First-principles data

F-43m GaAs with [Hg_Ga] = 1.4×10²¹ cm⁻³ (6.25% of Ga sites), non-SOC calculation, ordered array of neutral impurities, host at its undoped r2SCAN lattice constants; LAK on r2SCAN geometries (remark: the same calculation in HSE06 missed its lab check); computed change in the band gap on doping (between the host-like band edges) -0.185 eV
F-43m BAs with [Be_B] = 2.3×10²¹ cm⁻³ (6.25% of B sites), non-SOC calculation, ordered array of neutral impurities, host at its undoped r2SCAN lattice constants; r2SCAN meta-GGA (remark: the same calculation in HSE06 missed its lab check); computed change in the band gap on doping (between the host-like band edges) -0.065 eV
Ti-doped Si$_{3}$Ge (P-4m2, 2.08% of Si sites substituted, 7.5×10²⁰ cm⁻³), ordered alloy, periodic array of neutral dopants, site beside 2 Si and 2 Ge, at the undoped r2SCAN lattice, no spin-orbit coupling; HSE06 on r2SCAN geometries (remark: this method missed its lab check); computed change in the band gap on doping (between the host-like band edges) 0.171 eV
2H-MoTe2 (P63/mmc) with As on 1% of the Te sites (2.6×10²⁰ cm⁻³), bulk layered crystal, periodic array of neutral dopants, at the undoped r2SCAN+rVV10 lattice, no spin-orbit coupling; r2SCAN on r2SCAN+rVV10 geometries (remark: the same calculation in HSE06 missed its lab check); computed change in the band gap on doping (between the host-like band edges) -0.046 eV
MgZnO$_{2}$ (Pmc21) with 6.25% of the O sites occupied by H (2.6×10²¹ cm⁻³), ordered alloy, periodic array of neutral dopants, site beside 2 Mg and 2 Zn, at the undoped r2SCAN lattice, site symmetry m, no spin-orbit coupling; r2SCAN meta-GGA (remark: the same calculation in HSE06 missed its lab check; another form is close in energy, and other methods may prefer it); computed change in the band gap on doping (between the host-like band edges) 0.523 eV
InGaZnO$_{4}$:Ta (R3m, 11.1% substitution on the Ga site, [Ta] = 1.4×10²¹ cm⁻³), crystal with separate Ga and Zn layers, neutral dopants in a periodic supercell, undoped r2SCAN lattice parameters, C$_{s}$ site symmetry, without SOC; r2SCAN meta-GGA (remark: the same calculation in HSE06 missed its lab check; another form is close in energy, and other methods may prefer it); computed change in the band gap on doping (between the host-like band edges) 0.075 eV
oxygen-doped SiGe (F-43m) with a dopant concentration of 7.3×10²⁰ atoms/cm³ (3.12% of the germanium replaced), ordered alloy, periodic array of neutral dopants, at the undoped r2SCAN lattice, site symmetry mm2, no spin-orbit coupling; TASK on r2SCAN geometries (remark: not checked against measurements; other states lie between the host-like edges); computed change in the band gap on doping (between the host-like band edges) 0.088 eV
α-Ga$_{2}$O$_{3}$ (R-3c) doped with Zr on 1.56% of the Ga sites (6.5×10²⁰ cm⁻³), non-SOC calculation, ordered array of neutral impurities, host at its undoped r2SCAN lattice constants; LAK on r2SCAN geometries (remark: the same calculation in HSE06 missed its lab check); computed change in the band gap on doping (between the host-like band edges) 0.060 eV
F-43m BAs with [Ge_As] = 2.3×10²¹ cm⁻³ (6.25% of As sites), non-SOC calculation, ordered array of neutral impurities, host at its undoped r2SCAN lattice constants; r2SCAN meta-GGA (remark: the same calculation in HSE06 missed its lab check); computed change in the band gap on doping (between the host-like band edges) -0.093 eV
V-substituted ZnO (P63mc, Zn-site dopant fraction 1.39%, dopant density 5.9×10²⁰ cm⁻³), non-SOC calculation, ordered array of neutral impurities, host at its undoped r2SCAN lattice constants; LAK on r2SCAN geometries (remark: the same calculation in HSE06 missed its lab check); computed change in the band gap on doping (between the host-like band edges) 0.030 eV
R3m-structured InGaZnO$_{4}$ with 4.9×10²⁰ Hf atoms per cubic centimeter in place of 4% of its Zn atoms, gallium and zinc occupying different crystal layers, neutral dopant superlattice, r2SCAN cell parameters of the undoped host, SOC excluded; LAK on r2SCAN geometries (remark: the same calculation in HSE06 missed its lab check); computed change in the band gap on doping (between the host-like band edges) 0.002 eV
C-doped Si$_{3}$Ge (P-4m2, 0.521% of Si sites substituted, 1.9×10²⁰ cm⁻³), ordered alloy, neutral dopants repeated periodically, site with 4 Si neighbors, r2SCAN lattice constants of the undoped host, site symmetry -42m, SOC neglected; TASK on r2SCAN geometries (remark: the same calculation in HSE06 missed its lab check; another form is close in energy, and other methods may prefer it); computed change in the band gap on doping (between the host-like band edges) -0.007 eV
ZnS in the cubic F-43m structure with 1.56% of the Zn atoms replaced by Al (4.0×10²⁰ cm⁻³), non-SOC calculation, ordered array of neutral impurities, host at its undoped r2SCAN lattice constants; LAK on r2SCAN geometries (remark: the same calculation in HSE06 missed its lab check); computed change in the band gap on doping (between the host-like band edges) -0.009 eV
Be-doped GaAlAs$_{2}$ (P-4m2, 6.25% of Ga sites substituted, 6.8×10²⁰ cm⁻³), neutral dopants arranged periodically in an ordered alloy, fixed undoped r2SCAN cell, without spin-orbit interaction; HSE06 on r2SCAN geometries (remark: this method missed its lab check); computed change in the band gap on doping (between the host-like band edges) -0.004 eV
F-43m GaAs with [P_As] = 1.4×10²¹ cm⁻³ (6.25% of As sites), non-SOC calculation, ordered array of neutral impurities, host at its undoped r2SCAN lattice constants; r2SCAN meta-GGA (remark: the same calculation in HSE06 missed its lab check); computed change in the band gap on doping (between the host-like band edges) 0.022 eV
F-43m BAs with [C_B] = 2.3×10²¹ cm⁻³ (6.25% of B sites), non-SOC calculation, ordered array of neutral impurities, host at its undoped r2SCAN lattice constants; TASK on r2SCAN geometries (remark: the same calculation in HSE06 missed its lab check); computed change in the band gap on doping (between the host-like band edges) -0.125 eV
InAlP2 (P-4m2) with Mg on 3.12% of the Al sites (3.4×10²⁰ cm⁻³), ordered alloy, periodic array of neutral dopants, at the undoped r2SCAN lattice, no spin-orbit coupling; LAK on r2SCAN geometries (remark: the same calculation in HSE06 missed its lab check); computed change in the band gap on doping (between the host-like band edges) -0.014 eV
InAlP2 (P-4m2) with Be on 3.12% of the In sites (3.4×10²⁰ cm⁻³), ordered alloy, periodic array of neutral dopants, at the undoped r2SCAN lattice, no spin-orbit coupling; LAK on r2SCAN geometries (remark: the same calculation in HSE06 missed its lab check); computed change in the band gap on doping (between the host-like band edges) 0.001 eV
F-43m AlSb with [O_Sb] = 1.1×10²¹ cm⁻³ (6.25% of Sb sites), neutral-dopant supercell, cell held at the pristine r2SCAN+rVV10 lattice, point symmetry 3m at the site, spin-orbit coupling omitted; LAK on r2SCAN geometries (remark: not checked against measurements; other states lie between the host-like edges); computed change in the band gap on doping (between the host-like band edges) 0.094 eV
F-43m InP with [Sc_In] = 1.2×10²¹ cm⁻³ (6.25% of In sites), non-SOC calculation, ordered array of charge-neutral dopants, undoped r2SCAN+rVV10 cell parameters; r2SCAN meta-GGA (remark: the same calculation in HSE06 missed its lab check); computed change in the band gap on doping (between the host-like band edges) 0.291 eV
phosphorus-doped GaAs (F-43m) with a dopant concentration of 6.9×10²⁰ atoms/cm³ (3.12% of the arsenic replaced), non-SOC calculation, ordered array of neutral impurities, host at its undoped r2SCAN lattice constants; r2SCAN meta-GGA (remark: the same calculation in HSE06 missed its lab check); computed change in the band gap on doping (between the host-like band edges) 0.010 eV
Si$_{3}$Ge (P-4m2) containing 1.5×10²¹ Tl atoms/cm³ in place of 12.5% of the Ge atoms, neutral dopants arranged periodically in an ordered alloy, fixed undoped r2SCAN cell, without spin-orbit interaction; HSE06 on r2SCAN geometries (remark: this method missed its lab check); computed change in the band gap on doping (between the host-like band edges) -0.320 eV
ZnO:Ge (P63mc, [Ge] = 1.2×10²¹ cm⁻³, 2.78% of Zn sites), ordered neutral dopants, r2SCAN lattice parameters of the pristine host, site symmetry 3m, spin-orbit coupling neglected; r2SCAN meta-GGA (remark: the same calculation in HSE06 missed its lab check; another form is close in energy, and other methods may prefer it); computed change in the band gap on doping (between the host-like band edges) -0.189 eV
R3m-structured InGaZnO$_{4}$ with 7.7×10²⁰ La atoms per cubic centimeter in place of 6.25% of its Ga atoms, gallium and zinc occupying different crystal layers, neutral dopant superlattice, r2SCAN cell parameters of the undoped host, SOC excluded; r2SCAN meta-GGA (remark: the same calculation in HSE06 missed its lab check); computed change in the band gap on doping (between the host-like band edges) 0.081 eV
R3m-structured InGaZnO$_{4}$ with 4.9×10²⁰ Ta atoms per cubic centimeter in place of 4% of its In atoms, gallium and zinc occupying different crystal layers, neutral dopant superlattice, r2SCAN cell parameters of the undoped host, SOC excluded; TASK on r2SCAN geometries (remark: the same calculation in HSE06 missed its lab check); computed change in the band gap on doping (between the host-like band edges) -0.046 eV
rutile GeO$_{2}$ (P42/mnm) doped with Mo on 6.25% of the Ge sites (2.2×10²¹ cm⁻³), non-SOC calculation, ordered array of neutral impurities, host at its undoped r2SCAN lattice constants; LAK on r2SCAN geometries (remark: not checked against measurements; other states lie between the host-like edges); computed change in the band gap on doping (between the host-like band edges) 0.315 eV
SrTiO$_{3}$ in the cubic Pm-3m structure with 3.7% of the Ti atoms replaced by Si (6.2×10²⁰ cm⁻³), non-SOC calculation, ordered array of neutral impurities, host at its undoped r2SCAN lattice constants; r2SCAN meta-GGA (remark: the same calculation in HSE06 missed its lab check); computed change in the band gap on doping (between the host-like band edges) -0.023 eV
Sb-doped Si$_{3}$Ge (P-4m2, 1.56% of Ge sites substituted, 1.9×10²⁰ cm⁻³), neutral dopants arranged periodically in an ordered alloy, fixed undoped r2SCAN cell, without spin-orbit interaction; r2SCAN meta-GGA (remark: the same calculation in HSE06 missed its lab check); computed change in the band gap on doping (between the host-like band edges) -0.028 eV
InGaZnO$_{4}$:Ce (R3m, 11.1% substitution on the Zn site, [Ce] = 1.4×10²¹ cm⁻³), gallium and zinc occupying different crystal layers, neutral dopant superlattice, r2SCAN cell parameters of the undoped host, SOC excluded; LAK on r2SCAN geometries (remark: the same calculation in HSE06 missed its lab check); computed change in the band gap on doping (between the host-like band edges) 0.236 eV
Si (Fd-3m) doped with 1.56 at.% substitutional O (7.7×10²⁰ cm⁻³), ordered neutral dopants, lattice constants fixed at pristine r2SCAN values, dopant site symmetry mm2, SOC neglected; TASK on r2SCAN geometries (remark: not checked against measurements; other states lie between the host-like edges); computed change in the band gap on doping (between the host-like band edges) 0.114 eV
diamond (Fd-3m) with 0.781% of the C atoms replaced by Si (1.4×10²¹ cm⁻³), non-SOC calculation, ordered array of neutral impurities, host at its undoped r2SCAN lattice constants; r2SCAN meta-GGA (remark: the same calculation in HSE06 missed its lab check); computed change in the band gap on doping (between the host-like band edges) -0.094 eV
rutile-phase GeO$_{2}$ (space group P42/mnm) with 2.08% of the Ge atoms replaced by Ta (7.5×10²⁰ cm⁻³), non-SOC calculation, ordered array of neutral impurities, host at its undoped r2SCAN lattice constants; r2SCAN meta-GGA (remark: the same calculation in HSE06 missed its lab check; dopant states pin the Fermi level, so the carrier count is an estimate); computed change in the band gap on doping (between the host-like band edges) 0.105 eV